Calculated properties

We ran r2SCAN+rVV10 on the band of the Si-O stretch of O bonded to Ir and Si (one mode per cell) at the reacting site after the step O-H* + Ir(MeCp)(chd) → O-Ir(chd)* + MeCpH (chd = 1,3-cyclohexadiene) on α-cristobalite SiO₂(101) with a single-silanol density of 4.9 nm⁻² (computational cell 1.6 nm² in area) (remark: not checked against measurements; the product may have lower forms) and found that its absolute IR intensity A per cell (E-field perpendicular to the surface) is 250 km/mol.
When the H-Ti pair (Hᵢ–Ti_Hf) in orthorhombic hafnium oxide (Pca2₁, orthorhombic) (charge +2, spin 1/2, about C1 symmetry, nucleus: H with 1 O at 0.97 Å, 1 Ti at 2.33 Å and 1 Hf at 2.48 Å, part of the defect, 3.38 Å from the atom with the most spin) is calculated with r2SCAN on HSE06 geometries (remark: the electron may be partly the host's own), the isotropic component of the ¹H hyperfine tensor is -0.18 MHz, the electron–nuclear dipolar coupling A_dip of ¹H (A∥ = A_iso + 2A_dip) is 1.63 MHz and the integrated spin magnetization in the atom's Voronoi volume is 0.000 electrons.
We ran rev-vdW-DF2 on adsorbed Rh(C₂H₄)₂(acac) on rhodium (111) carrying 7.6 O adatoms/nm² (1.57 nm² cell, acac: acetylacetonate) (remark: this method missed its lab check on clean surfaces; it may split as it lands; the layer has a lower arrangement that the search missed; it binds differently on the clean surface) and found that its coverage-induced change in adsorption energy from the clean surface (positive if weaker) is 0.90 eV.
We ran r2SCAN with a full core hole on an O atom (neighbours Ga at 1.86 Å (which has 4 O), Ga at 1.91 Å (4 O), Ga at 2.06 Å (5 O); 1.6 Å from the defect) at an O vacancy (charge +2; the missing O was bonded to 2 Ga and 1 Zn; nearest metals Ga at 2.0 Å, Ga at 2.1 Å, Zn at 2.5 Å, Ga at 3.6 Å and Zn at 3.7 Å) in amorphous Ga-Zn oxide (Ga:Zn = 5:1) (remark: such values missed their lab check; a learned potential made the glass) and found that its O K-edge absorption onset shift relative to the same atom without the defect is 0.41 eV and its O K-edge absorption centroid shift relative to the same atom without the defect is -0.27 eV.
When interstitial-type Ga defect near the boundary of non-crystalline HfO₂ on non-crystalline In₃GaZn₂O₈ (3.5 Å into the amorphous HfO2 from interface 1, bonded to 5 O at charge +3, bonded to 1 Hf + 3 O at charge +1) is calculated with r2SCAN (remark: one site in one model; shallow levels aren't counted), the stable defect charge from VBM to CBM of amorphous In₃GaZn₂O₈ is 3 e.
We ran r2SCAN with a full core hole on an O atom (neighbours Ga at 1.82 Å (which has 4 O), In at 2.07 Å (5 O), In at 2.09 Å (6 O)) in amorphous In-Ga mixed oxide with a molar In-to-Ga ratio of 1:1 (non-defective cell, melt-quench realization 7, spectrum broadened by 1 eV, photon energies calibrated using the experimental ZnO peak) (remark: not checked against measurements; a learned potential made the glass) and found that its X-ray absorption cross-section σ at O K-edge peak 1 of 3 is 0.95 Mb, its X-ray absorption cross-section σ at the 2nd of 3 O K-edge peaks is 0.84 Mb and its O K-edge absorption cross section at the 3rd of 3 peaks is 0.33 Mb.
We ran rev-vdW-DF2 on an ordered monolayer of the alkyne C20H38 (R-C≡CH → RCC* + ½ H2, R = octadecyl) on Pt(111) (clean surface) (3.75 molecules/nm², 1 per cell) (remark: this kind of calculation missed its lab check; such tilts were far too large) and found that its polar angle of the tail axis measured from the substrate normal is 49 °.
We ran PBEsol on vacancy-mediated C diffusion on the N sublattice in theta-tantalum nitride (path: the lowest for long-range travel within one plane) (remark: a rival form or path lies close; a doubtful electronic state; not checked against measurements) and found that its migration barrier at a hydrostatic volumetric strain of -1.5% is 4.194 eV, its migration barrier at a hydrostatic volumetric strain of +1.5% is 4.058 eV, its Em at -2% biaxial (001) in-plane strain is 4.449 eV, its Em at +2% biaxial (001) in-plane strain is 3.714 eV, its activation energy for migration in the most favorable orientation, uniaxially stressed along [100] to -1% strain is 4.125 eV and its activation energy for migration in the most favorable orientation, uniaxially stressed along [100] to +1% strain is 3.994 eV.
When the F-Cl pair (F_O–Cl_O) in m-zirconia (charge -1, spin 1/2, on the O site with 3 Zr at a mean 2.09 Å and the O site with 3 Zr at a mean 2.09 Å, about C1 symmetry, nucleus: Zr with 7 O at 2.06 to 2.29 Å, 3.26 Å from the atom with the most spin) is calculated with r2SCAN on HSE06 geometries (remark: hardly checked against measurements for such a metal; this charge is never the stable one; the orbital term is left out, and may be large; the isotropic part lacks core polarization; in a test radical the isotropic part was over 25% off the all-electron value), the axial hyperfine parameter b of ⁹¹Zr (defined by A∥ = a + 2b) is -2.07 MHz.
We ran HSE06 on substitutional S on the O site (S_O) in alpha-alumina (charge +1, spin 1/2, about C2 symmetry, nucleus: O with 4 Al at 1.87 to 2.00 Å, 2.67 Å from the atom with the most spin, mean of 2 alike) (remark: this charge is never the stable one) and found that its ¹⁷O isotropic hyperfine coupling constant is -7.92 MHz, its ¹⁷O anisotropic HFCC A_aniso (A∥ = A_iso + 2A_aniso) is -6.94 MHz, its CQ(¹⁷O) is 2.53 MHz, its EFG asymmetry (Vxx − Vyy)/Vzz is 0.24, its integrated spin magnetization in the atom's Voronoi volume is 0.039 electrons and its PAW-sphere s spin population of the atom is 0.001 electrons.
When Pt on Ga's site in wurtzite GaN (P63mc) (charge +1, spin 1, about Cs symmetry, nucleus: Ga with 4 N at 1.93 to 1.99 Å, 3.16 Å from the atom with the most spin, mean of 2 alike) is calculated with HSE06 (remark: the ground state is unsure; the isotropic part lacks core polarization), the A_iso(⁶⁹Ga) is -10.8 MHz and the ⁶⁹Ga anisotropic hyperfine parameter b (A∥ = a + 2b) is 0.48 MHz.